Computed values

Task: estimate the DFT-r2SCAN result for the substitutional-interstitial Ru-H pair (Ru on the Cu site) in copper (Cu) (Fm-3m) (108-site supercell, 4.01 Å apart, sharing 1 host neighbour, H beside 6 Cu).
Answer: nearest H–Cu separation 1.81 Å